When an As dopant on a S site (site 4 of 4) in W₂VReS₈ (Pmm2, No. 25) (substitution level 1/16) is calculated with r2SCAN+rVV10, the substitution energy is 1.97 eV.
We ran r2SCAN on Rb substituting for K in KNa2CrO4 (I-42m) (1 in 4) and found that its substitution energy is -0.04 eV.
We ran r2SCAN on substitutional silicon on the bismuth site (Si$_\text{Bi}$) (9-fold site) in Ba$_{10}$Bi$_{4}$O$_{3}$ (I4/mmm, #139) (substitution level 1/8) and found that its substitution energy is 1.53 eV.
When substitutional indium on the palladium site (In$_\text{Pd}$) in CaPdAl$_{6}$ (P4/mmm, #123) (substitution level 1/4) is calculated with r2SCAN+SOC (remark: doubtful: it includes the strain energy of another functional's geometry), the substitution energy is 2.91 eV.
When Ir substituting for Cu (site 2 of 2) in Cu2ZnGeTe4 (I-4) (1 in 8) is calculated with SCAN+rVV10 (remark: doubtful: it includes the strain energy of another functional's geometry), the substitution energy is 1.42 eV.
When substitutional iron (Fe$_\text{Pt}$) in face-centered cubic Pt (substitution level 1/27) is calculated with r2SCAN (remark: doubtful), the substitution energy is -1.38 eV.
We ran PBEsol on substitutional lead on the molybdenum site (Pb$_\text{Mo}$) in TiNbMo$_{2}$ (P4/mmm, #123) (substitution level 1/16) (remark: doubtful) and found that its substitution energy is 0.42 eV.
We ran r2SCAN+rVV10 on substitutional chromium on the titanium site (Cr$_\text{Ti}$) in A15 Ti$_{3}$Au (substitution level 1/24) (remark: doubtful: it includes the strain energy of another functional's geometry) and found that its substitution energy is 0.43 eV.
We ran PBEsol on substitutional silicon on the germanium site (Si$_\text{Ge}$) in SrMg$_{6}$Ge$_{2}$ (P4/mmm, #123) (substitution level 1/8) and found that its substitution energy is 0.34 eV.
We ran HSE06 on substitutional ruthenium on the copper site (Ru$_\text{Cu}$) in CuBC$_{4}$N$_{4}$ (P$\bar{4}$3m, #215) (substitution level 1/4) and found that its substitution energy is 1.91 eV.
When Fe substituting for Mn in MnCoO4 (Imma) (1 in 4) is calculated with PBEsol, the substitution energy is 1.15 eV.
We ran MS1 on Te substituting for Se (site 1 of 2) in CuBSe2 (Pna21) (1 in 16) (remark: doubtful: it includes the strain energy of another functional's geometry) and found that its substitution energy is 0.72 eV.